Task: estimate the PET-OMAD-S (machine-learned potential) result for rhombohedral LuGaB$_{2}$O$_{6}$ [R-3].
Answer: Hill-averaged shear modulus G$_{H}$ 68.76 GPa, E$_{VRH}$ 178.6 GPa, elastic constant C$_{11}$ 291.6 GPa, elastic constant C$_{12}$ 111.2 GPa, elastic constant C$_{13}$ 96.16 GPa and elastic constant C$_{33}$ 181.4 GPa

Task: estimate the GGA-PBEsol result for tetragonal ordered Rb$_{0.5}$Na$_{0.5}$LiSe [P4mm].
Answer: Hill-averaged shear modulus G$_{H}$ 11.97 GPa, E$_{VRH}$ 30.26 GPa, elastic constant C$_{11}$ 53.47 GPa, elastic constant C$_{12}$ 4.37 GPa and elastic constant C$_{13}$ 14.45 GPa

Q: What does PBEsol+D4 give for tetragonal RbKMgH$_{4}$ (rubidium potassium magnesium hydride) [I4mm]?
A: The Hill-averaged shear modulus G$_{H}$ is 16.99 GPa, the E$_{VRH}$ is 41.02 GPa, the elastic constant C$_{11}$ is 50.09 GPa, the elastic constant C$_{12}$ is 14.11 GPa and the elastic constant C$_{13}$ is 10.42 GPa.

Task: estimate the PET-OMat-S (machine-learned potential) result for tetragonal ScRuCo$_{2}$C (scandium ruthenium cobalt carbide) [P4/mmm].
Answer: Hill-averaged shear modulus G$_{H}$ 109.4 GPa, E$_{VRH}$ 278.6 GPa, elastic constant C$_{11}$ 345.9 GPa, elastic constant C$_{12}$ 127.0 GPa, elastic constant C$_{13}$ 115.4 GPa and elastic constant C$_{33}$ 449.9 GPa

Task: estimate the MACE-MPA-0+D3(BJ) (machine-learned potential) result for monoclinic ordered Ba$_{0.5}$Sr$_{0.5}$ScSe$_{3}$ [Cm].
Answer: Hill-averaged shear modulus G$_{H}$ 17.34 GPa, E$_{VRH}$ 45.04 GPa, Poisson's ratio (Voigt–Reuss–Hill average) 0.298, longitudinal wave velocity of the polycrystalline aggregate 3.598 km/s, transverse sound velocity v$_{t}$ of the polycrystalline aggregate 1.929 km/s and Debye temperature from elastic wave velocities 210.9 K

Q: What does SevenNet-l3i5+D3(BJ) (machine-learned potential) give for monoclinic Rb$_{2}$In$_{2}$As$_{2}$O [C2/m]?
A: The Hill-averaged shear modulus G$_{H}$ is 12.00 GPa, the E$_{VRH}$ is 30.59 GPa, the Poisson's ratio (Voigt–Reuss–Hill average) is 0.275, the longitudinal wave velocity of the polycrystalline aggregate is 2.798 km/s, the transverse sound velocity v$_{t}$ of the polycrystalline aggregate is 1.558 km/s and the Debye temperature from elastic wave velocities is 171.8 K.

Task: estimate the PET-OMAD-S (machine-learned potential) result for cubic intermetallic Y$_{2}$PtAu [Fm-3m].
Answer: Hill-averaged shear modulus G$_{H}$ 37.72 GPa, E$_{VRH}$ 101.0 GPa, elastic constant C$_{11}$ 149.1 GPa, elastic constant C$_{12}$ 82.52 GPa, elastic constant C$_{44}$ 40.99 GPa and Poisson's ratio (Voigt–Reuss–Hill average) 0.339

Task: estimate the GGA-PBEsol result for BaSr2O3 [Immm].
Answer: Hill-averaged shear modulus G$_{H}$ 49.77 GPa, E$_{VRH}$ 125.4 GPa, Poisson's ratio (Voigt–Reuss–Hill average) 0.260, longitudinal wave velocity of the polycrystalline aggregate 5.284 km/s and transverse sound velocity v$_{t}$ of the polycrystalline aggregate 3.010 km/s

Task: estimate the GGA-PBEsol result for Pb3Sn2CdTe6 [C2/m].
Answer: Hill-averaged shear modulus G$_{H}$ 24.05 GPa, E$_{VRH}$ 61.59 GPa, Poisson's ratio (Voigt–Reuss–Hill average) 0.280, longitudinal wave velocity of the polycrystalline aggregate 3.215 km/s, transverse sound velocity v$_{t}$ of the polycrystalline aggregate 1.776 km/s and Debye temperature from elastic wave velocities 186.5 K

Q: What does PET-OMat-S (machine-learned potential) give for orthorhombic CsMgCuSe$_{2}$ (cesium magnesium copper selenide) [Cmme]?
A: The Hill-averaged shear modulus G$_{H}$ is 8.97 GPa, the E$_{VRH}$ is 23.08 GPa, the Poisson's ratio (Voigt–Reuss–Hill average) is 0.286, the longitudinal wave velocity of the polycrystalline aggregate is 2.661 km/s, the transverse sound velocity v$_{t}$ of the polycrystalline aggregate is 1.456 km/s and the Debye temperature from elastic wave velocities is 156.0 K.

Q: What does PET-OMAD-S (machine-learned potential) give for YAuIn5 [P4/mmm]?
A: The Hill-averaged shear modulus G$_{H}$ is 14.46 GPa, the E$_{VRH}$ is 40.29 GPa, the elastic constant C$_{11}$ is 83.85 GPa, the elastic constant C$_{12}$ is 42.97 GPa, the elastic constant C$_{13}$ is 58.17 GPa and the elastic constant C$_{33}$ is 78.65 GPa.

Task: estimate the PET-MAD-S 1.6 (machine-learned potential) result for Pb4SnTe5 [C2/m].
Answer: Hill-averaged shear modulus G$_{H}$ 20.36 GPa, E$_{VRH}$ 51.94 GPa, Poisson's ratio (Voigt–Reuss–Hill average) 0.275, longitudinal wave velocity of the polycrystalline aggregate 2.939 km/s, transverse sound velocity v$_{t}$ of the polycrystalline aggregate 1.637 km/s and Debye temperature from elastic wave velocities 166.5 K

Task: estimate the SevenNet-0 (machine-learned potential) result for trigonal ordered HgBe$_{2}$S$_{1.5}$Se$_{1.5}$ [P3m1].
Answer: Hill-averaged shear modulus G$_{H}$ 25.31 GPa, E$_{VRH}$ 66.53 GPa, elastic constant C$_{11}$ 88.95 GPa, elastic constant C$_{12}$ 43.35 GPa, elastic constant C$_{13}$ 38.22 GPa and elastic constant C$_{33}$ 123.4 GPa

Task: estimate the MACE-MPA-0 (machine-learned potential) result for tetragonal indium(III) arsenate [I4$_{1}$/a].
Answer: Hill-averaged shear modulus G$_{H}$ 46.60 GPa, E$_{VRH}$ 126.0 GPa, elastic constant C$_{11}$ 278.6 GPa, elastic constant C$_{12}$ 132.7 GPa, elastic constant C$_{13}$ 100.3 GPa and elastic constant C$_{33}$ 144.8 GPa

Q: What does GGA-PBEsol give for hexagonal Mg$_{3}$Y$_{3}$PtSi$_{2}$ (magnesium yttrium platinum silicide) [P-62m]?
A: The Hill-averaged shear modulus G$_{H}$ is 55.31 GPa, the E$_{VRH}$ is 135.5 GPa, the elastic constant C$_{11}$ is 142.1 GPa, the elastic constant C$_{12}$ is 40.15 GPa, the elastic constant C$_{13}$ is 60.07 GPa and the elastic constant C$_{33}$ is 133.3 GPa.

Q: What does PET-OMat-S (machine-learned potential) give for hexagonal intermetallic YAlGa [P-6m2]?
A: The Hill-averaged shear modulus G$_{H}$ is 43.01 GPa, the E$_{VRH}$ is 106.4 GPa, the elastic constant C$_{11}$ is 155.5 GPa, the elastic constant C$_{12}$ is 34.01 GPa, the elastic constant C$_{13}$ is 58.79 GPa and the elastic constant C$_{33}$ is 60.21 GPa.

Q: What does EAM (force field) give for tetragonal intermetallic Ta$_{4}$Mo [I4/m]?
A: The Hill-averaged shear modulus G$_{H}$ is 76.43 GPa, the E$_{VRH}$ is 203.9 GPa, the elastic constant C$_{11}$ is 307.5 GPa, the elastic constant C$_{12}$ is 146.1 GPa, the elastic constant C$_{13}$ is 166.2 GPa and the elastic constant C$_{33}$ is 270.4 GPa.

Q: What does PET-OMAD-S (machine-learned potential) give for orthorhombic ordered Mg$_{0.25}$Cd$_{0.75}$As$_{2}$ [C222]?
A: The Hill-averaged shear modulus G$_{H}$ is 17.11 GPa, the E$_{VRH}$ is 44.90 GPa, the highest Gamma-point phonon wavenumber of the calculated cell is 278.6 1/cm, the energy relative to the composition-weighted average of CdAs$_{2}$ and MgAs$_{2}$ in their I4122 forms is 1.535 meV atom⁻¹, the Poisson's ratio (Voigt–Reuss–Hill average) is 0.312 and the longitudinal wave velocity of the polycrystalline aggregate is 3.399 km/s.

Task: estimate the PET-OMat-S (machine-learned potential) result for orthorhombic ordered CaS$_{0.2}$Se$_{0.8}$ [Immm].
Answer: Hill-averaged shear modulus G$_{H}$ 33.13 GPa, E$_{VRH}$ 80.38 GPa, Poisson's ratio (Voigt–Reuss–Hill average) 0.213, longitudinal wave velocity of the polycrystalline aggregate 5.083 km/s, transverse sound velocity v$_{t}$ of the polycrystalline aggregate 3.069 km/s and Debye temperature from elastic wave velocities 341.5 K

Task: estimate the PET-OMat-S (machine-learned potential) result for Hf3TiC4 [I4/mmm].
Answer: Hill-averaged shear modulus G$_{H}$ 161.9 GPa, E$_{VRH}$ 394.2 GPa, elastic constant C$_{11}$ 477.1 GPa, elastic constant C$_{12}$ 106.7 GPa, elastic constant C$_{13}$ 110.8 GPa and elastic constant C$_{33}$ 479.9 GPa

Task: estimate the PET-OMat-S (machine-learned potential) result for cubic NaLi$_{2}$As (sodium lithium arsenide) [Fm-3m].
Answer: Hill-averaged shear modulus G$_{H}$ 24.05 GPa, E$_{VRH}$ 58.19 GPa, elastic constant C$_{11}$ 58.71 GPa, elastic constant C$_{12}$ 20.78 GPa, elastic constant C$_{44}$ 28.18 GPa and Poisson's ratio (Voigt–Reuss–Hill average) 0.210

Q: What does MACE-MPA-0 (machine-learned potential) give for cubic intermetallic RuPdGa$_{2}$ [Fm-3m]?
A: The Hill-averaged shear modulus G$_{H}$ is 50.49 GPa, the E$_{VRH}$ is 138.4 GPa, the elastic constant C$_{11}$ is 227.2 GPa, the elastic constant C$_{12}$ is 153.3 GPa, the elastic constant C$_{44}$ is 62.22 GPa and the Poisson's ratio (Voigt–Reuss–Hill average) is 0.370.

Q: What does GGA-PBEsol give for LaScCu2O4 [P-3m1]?
A: The Hill-averaged shear modulus G$_{H}$ is 26.06 GPa, the E$_{VRH}$ is 72.88 GPa, the elastic constant C$_{11}$ is 152.4 GPa, the elastic constant C$_{12}$ is 78.76 GPa and the elastic constant C$_{13}$ is 98.35 GPa.

Task: estimate the PET-OMAD-S (machine-learned potential) result for cubic intermetallic IrRhCuGa [F-43m].
Answer: Hill-averaged shear modulus G$_{H}$ 87.87 GPa, E$_{VRH}$ 232.7 GPa, elastic constant C$_{11}$ 288.9 GPa, elastic constant C$_{12}$ 185.6 GPa, elastic constant C$_{44}$ 125.4 GPa and Poisson's ratio (Voigt–Reuss–Hill average) 0.324

Q: What does GGA-PBEsol give for monoclinic ordered ScAl$_{0.5}$In$_{1.5}$Se$_{3}$ [Cm]?
A: The Hill-averaged shear modulus G$_{H}$ is 24.87 GPa, the E$_{VRH}$ is 63.48 GPa, the highest Gamma-point phonon wavenumber of the calculated cell is 290.4 1/cm, the energy relative to the composition-weighted average of ScInSe$_{2}$ and AlInSe$_{2}$ in their R3m forms is 20.46 meV atom⁻¹, the Poisson's ratio (Voigt–Reuss–Hill average) is 0.276 and the longitudinal wave velocity of the polycrystalline aggregate is 3.852 km/s.

Q: What does GGA-PBEsol give for rhombohedral CsAg$_{2}$RhF$_{6}$ (cesium silver rhodium fluoride) [R-3]?
A: The Hill-averaged shear modulus G$_{H}$ is 10.38 GPa, the E$_{VRH}$ is 28.70 GPa, the elastic constant C$_{11}$ is 67.93 GPa, the elastic constant C$_{12}$ is 48.73 GPa and the elastic constant C$_{13}$ is 30.74 GPa.

Q: What does PET-MAD-S 1.6 (machine-learned potential) give for orthorhombic ordered PbS$_{0.25}$Se$_{0.75}$ [Pmmm]?
A: The Hill-averaged shear modulus G$_{H}$ is 23.43 GPa, the E$_{VRH}$ is 60.69 GPa, the Poisson's ratio (Voigt–Reuss–Hill average) is 0.295, the longitudinal wave velocity of the polycrystalline aggregate is 3.196 km/s, the transverse sound velocity v$_{t}$ of the polycrystalline aggregate is 1.723 km/s and the Debye temperature from elastic wave velocities is 186.7 K.

Q: What does MACE-MPA-0 (machine-learned potential) give for trigonal BaInAlGe$_{2}$ (barium indium aluminum germanide) [P3m1]?
A: The Hill-averaged shear modulus G$_{H}$ is 16.96 GPa, the E$_{VRH}$ is 44.94 GPa, the elastic constant C$_{11}$ is 66.80 GPa, the elastic constant C$_{12}$ is 27.55 GPa, the elastic constant C$_{13}$ is 30.28 GPa and the elastic constant C$_{33}$ is 76.98 GPa.

Q: What does SevenNet-l3i5 (machine-learned potential) give for LaNaSeTe [R-3m]?
A: The Hill-averaged shear modulus G$_{H}$ is 10.52 GPa, the E$_{VRH}$ is 28.72 GPa, the elastic constant C$_{11}$ is 50.52 GPa, the elastic constant C$_{12}$ is 35.63 GPa, the elastic constant C$_{13}$ is 27.52 GPa and the elastic constant C$_{33}$ is 41.83 GPa.

As measured, Li (phase not stated) has a Young's modulus of 11.5 GPa (83 K, low reliability). As measured, Li (β (bcc, A2), Im-3m) has a shear modulus of 4.2 GPa.
Task: estimate the PET-OMAD-S (machine-learned potential) result for hexagonal close-packed lithium metal.
Answer: Hill-averaged shear modulus G$_{H}$ 4.49 GPa, E$_{VRH}$ 12.07 GPa, elastic constant C$_{11}$ 18.71 GPa, elastic constant C$_{12}$ 13.20 GPa, elastic constant C$_{13}$ 6.33 GPa and elastic constant C$_{33}$ 26.61 GPa

Q: What does PET-OMat-S (machine-learned potential) give for tetragonal ScIn$_{5}$N$_{6}$ (scandium indium nitride) [P-4m2]?
A: The Hill-averaged shear modulus G$_{H}$ is 52.21 GPa, the E$_{VRH}$ is 137.1 GPa, the elastic constant C$_{11}$ is 211.2 GPa, the elastic constant C$_{12}$ is 55.93 GPa, the elastic constant C$_{13}$ is 101.0 GPa and the elastic constant C$_{33}$ is 162.8 GPa.

Q: What does rigid-ion Morse (force field) give for tetragonal Li$_{2}$BaTiO$_{4}$ (lithium barium titanium oxide) [I-42m]?
A: The Hill-averaged shear modulus G$_{H}$ is 29.52 GPa, the E$_{VRH}$ is 78.01 GPa, the elastic constant C$_{11}$ is 125.9 GPa, the elastic constant C$_{12}$ is 71.52 GPa, the elastic constant C$_{13}$ is 40.66 GPa and the elastic constant C$_{33}$ is 106.9 GPa.